DFT results

compound  case  functional  remark  result
pristine (-111) facet of m-HfO2  F atom (bonded to Mo; F-Mo 1.82 Å; one of 2 alike) of intact adsorbed MoF6, coverage 0.76 per nm²  PBEsol ΔSCF on r2SCAN+rVV10 geometries  not checked against measurements; at best metastable, as a reacted form is lower; less sure, as electrons probably drifted into a level that the hole pulls down  EB(F 1s) − EB(F 1s, F bonded to Mo in MoF6 gas) -2.24 eV
a-Al2O3 with F coverage of 7.2 nm⁻²  F atom (bonded to Xe) of intact adsorbed XeF2, coverage 0.90 per nm²  r2SCAN ΔSCF on r2SCAN+rVV10 geometries  not checked against measurements; one small patch, and a learned potential made the glass; the surface is metastable, as it has a lower form; at best metastable, as a reacted form is lower; less sure, as electrons probably drifted into a level that the hole pulls down  EB(F 1s) − EB(F 1s, F bonded to Xe in XeF2 gas) 0.81 eV; F 1s BE shift due to final-state effects, referenced to F bound to Xe in XeF2 vapor -1.55 eV
α-quartz SiO2  F-for-O substitution neighboring a Ge-for-Si substitution, charge +1, atom: F with 1 Si at 1.70 Å and 1 Ge at 1.95 Å, part of the defect  HSE06 ΔSCF on r2SCAN geometries  such values missed their lab check, which had only other elements  F 1s core-level binding energy shift relative to substitutional F on the O site in charge state +1 -0.75 eV